Computed values

clean Cu(110), tricarbonyl(trimethylenemethane)ruthenium adsorbed on a full inhibitor layer of aniline (bound by aniline → C6H6N* + ½ H2; 3.7 per nm²), 1.08 nm² slab cell, gas phase at 10 Pa by transition-state theory on optB88-vdW//r2SCAN+rVV10 (remark: not checked against measurements; with estimated vibrations) → log₁₀ of the equilibrium fractional surface coverage of the undissociated molecule at 250 °C, reactions excluded -7.2